crystal	space group	system	theory	remark	result
Mg-doped rutile TiO2 (1 Mg on Ti sites and 1 on interstitial sites per 8 f.u.)	-	lowest-energy arrangement identified, unstressed, P1, a ≤ b in the ideal rutile setting, single-domain constant-strain response at 0 K	r2SCAN+rVV10 with PBEsol's Born charges and ε∞	this method missed its lab check; undoped rutile TiO2 comes out much too soft	mean static permittivity 40.8; static permittivity along a 29.7; static permittivity along b 31.3; static permittivity along c 61.5
surface-bound B2 on silicon-terminated tetragonal WSi2(112)	-	-	r2SCAN+rVV10//rev-vdW-DF2	the same calculation in rev-vdW-DF2 missed its lab check	formation energy (against BH3(g) and H2(g)) -1.23 eV
free pair of neutral argon and technetium atoms	-	collision: head-on, energy: CM frame, electronic state: lowest found	scalar-relativistic r2SCAN	not checked against measurements; r2SCAN's free Tc atom has a configuration that isn't the lowest in CCSD(T)	distance of closest approach (at 1 eV) 2.263 Å; distance of closest approach (at 3 eV) 1.963 Å; distance of closest approach (at 10 eV) 1.617 Å; distance of closest approach (at 30 eV) 1.335 Å; distance of closest approach (at 100 eV) 1.038 Å; distance of closest approach (at 300 eV) 0.804 Å
Li13Sn5	P-3m1	cell and coordinates from the r²SCAN meta-GGA	LAK	-	mean Fermi velocity 8.48 ×10⁵ m/s
the reaction AlHBr2* → AlHBr* + Br* on Al-terminated Al3Ta(110)	-	-	harmonic transition-state theory on optB88-vdW//rev-vdW-DF2	the same calculation in rev-vdW-DF2 missed its lab check on barriers	log10 of the forward rate constant in s⁻¹ (200 °C) 6.0; log10 of the forward rate constant in s⁻¹ (300 °C) 7.2; log10 of the forward rate constant in s⁻¹ (400 °C) 8.0; log10 of the backward rate constant in s⁻¹ (300 °C, per site at unit coverages) 11.4; log10 of the reaction probability per collision from the gas (300 °C) 0.0
amorphous mixed oxide of indium, gallium and zinc in the atomic proportions 1:3:2	-	O atom (bonded to 2 Ga and 1 Zn; 3.72 Å from the defect) at interstitial H (charge -1; as a hydroxyl; nearest metals Zn at 2.4 Å, In at 2.7 Å, Ga at 2.7 Å, Zn at 2.7 Å and In at 2.8 Å)	r2SCAN meta-GGA	not checked against measurements; a learned potential made the glass; metals trap two of the electrons, and in HSE06 such forms are almost never as stable as charge +1; includes a lasting rearrangement of the glass; without the cell's charged background, about 0.2 eV higher per unit of positive charge; with the core hole its sign may differ	initial-state O 1s binding-energy shift (relative to its element's mean in the defect-free film) -0.51 eV; initial-state O 1s binding-energy shift (relative to the same atom without the defect) -0.16 eV
amorphous mixed oxide of indium, gallium and zinc in the atomic proportions 1:2:1	-	metal with the most spin at an O vacancy holding one H (charge 0; with one electron trapped on metals)	HSE06 on r2SCAN geometries	not checked against measurements; a learned potential made the glass; this method's Ga and In couplings were 30 to 70% too small in two measured radicals; the isotropic part lacks core polarization; such forms are almost never the stable ones; some sites may ionize in a larger cell	isotropic ⁶⁹Ga hyperfine coupling (highest of 5 sites where that is Ga) 2580 MHz; scatter (1σ) of the isotropic ⁶⁹Ga hyperfine coupling (over 5 sites where that is Ga) 594 MHz
β-Si3N4(0001) with 6.0 NH2 and 6.0 NH per nm²	-	band of the symmetric N-H stretch of weakly hydrogen-bonded NH2 bonded to Si (3 modes per cell) at the reacting site before the step N-H* + Si(nPr)Cl3 → N-Si(nPr)Cl2* + HCl, 1.5 nm² cell	GGA-PBEsol	not checked against measurements	infrared intensity (per cell, field normal to the surface) 6.2 km/mol
H2 adsorbed on δ-Ni2Si(100) (b < a < c setting) with Ni termination	-	-	optB88-vdW//rev-vdW-DF2	the same calculation in rev-vdW-DF2 missed its lab check on binding energies	harmonic free energy of adsorption at 10 Pa (200 °C) 0.47 eV; harmonic free energy of adsorption at 10 Pa (300 °C) 0.66 eV; harmonic free energy of adsorption at 10 Pa (400 °C) 0.85 eV
CH3CCH(ads) → CH3CC(ads) + H(ads) on Si-terminated TaSi2(10-12)	-	-	rev-vdW-DF2	not checked against measurements	reaction energy (each species adsorbed separately) -0.09 eV
Si0.5Ge0.5(100)(2×1) at 1 ML H coverage (one H on each dimer atom)	-	reaction Ge-H* + SiH2Cl2 → Ge-Cl* + SiH3Cl, surface cell area 1.22 nm², p = 10 Pa	transition-state theory on rev-vdW-DF2//r2SCAN+rVV10	this method missed its lab check on sticking probabilities; one random arrangement of the alloy	Arrhenius activation energy of the reaction from the adsorbed state (250 °C) 1.18 eV; log10 of the rate constant of the reaction from the adsorbed state in s⁻¹ (250 °C) 0.9; log10 of the reverse rate constant in s⁻¹ (250 °C) 2.0; log10 of the reaction probability per collision (250 °C) -13.0
wurtzite CdS	P63mc	interstitial Al	HSE06 hybrid DFT	the guest may have taken a host atom's site	distance from the Al atom to its nearest neighbour, S (charge +3) 2.24 Å; distance from the Al atom to its nearest neighbour, S (charge +2) 2.27 Å; distance from the Al atom to its nearest neighbour, S (charge +1) 2.32 Å